Task: estimate the r2SCAN+rVV10 result for a ZrTaRu2(331) slab [No. 225].
Answer: surface energy 2.5 J/m²

Q: What does DFT (r2SCAN) give for MnAlSi [I4mm]?
A: The volume is 12 Å³ per atom.

Task: estimate the DFT-LDA result for an isolated O solute atom in Sc3HfC2 [No. 164].
Answer: heat of solution of O on C's site -8.60 eV, heat of solution of O on C's site at saturation -1.33 eV and change of volume by one atom of O on C's site -4.4 Å³

Q: What does DFT (r2SCAN) give for a CoNi9(010) slab [No. 63]?
A: The adsorption energy of whole H2O in r2SCAN is -0.54 eV.

Q: What does DFT (PBEsol) give for a neutral platinum monovacancy in ThPt3Be2 [No. 191] (Pt-rich growth conditions)?
A: The formation energy is 2.9 eV.

Task: estimate the BEEF-vdW, on RPBE's structures result for a Pd4Ag3Hg(0001) slab [No. 166].
Answer: adsorption energy of O by BEEF-vdW 1.57 eV, adsorption energy of OH by BEEF-vdW 0.72 eV and adsorption energy of O less that of OH by BEEF-vdW 0.85 eV

Task: estimate the r2SCAN+rVV10 result for Al3PSe3 [No. 25].
Answer: net magnetic moment 0.0 μB per atom

Task: estimate the hybrid DFT (HSE06) result for B2TeO6 [P21/c].
Answer: computed least direct gap 5.54 eV

Q: What does DFT (r2SCAN) give for BaHfZr5Pb [Cmcm]?
A: The volume is 27 Å³ per atom.

Task: estimate the r2SCAN+rVV10 result for the (001) surface of NaLa3Ga4 [Pmmn].
Answer: surface energy 0.3 J/m²

Q: What does DFT (r2SCAN) give for a ZrBeSi(10-12) slab [No. 194]?
A: The work function is 4.4 eV.

Task: estimate the DFT (r2SCAN) result for the (201) surface of Mn4ZnC2 [Pnma].
Answer: surface energy 1.8 J/m²

Q: What does DFT (r2SCAN) give for Mg6V11TcO36 [No. 8]?
A: The shear modulus is 45 GPa and the Young's modulus is 112 GPa.

Task: estimate the band alignment (HSE06, as a correction to r2SCAN+rVV10) result for a paraelectric LiNbO3(11-26) slab [No. 167] (remark: a learned potential puts a cut that couldn't be used 0.10 J/m² lower; the crystal distorts in a learned potential).
Answer: margin for making hydrogen at pH 7 by HSE06 -0.20 eV, margin for making oxygen at pH 7 by HSE06 2.94 eV and limiting margin for splitting neutral water by HSE06 at the most stable face -0.20 eV

Q: What does r2SCAN+rVV10 give for Rb2Co3Ga13 [No. 38]?
A: The volume is 19 Å³ per atom.

Q: What does DFT (r2SCAN) give for YRu2 [P63/mmc]?
A: The net magnetic moment is 0.0 μB per atom.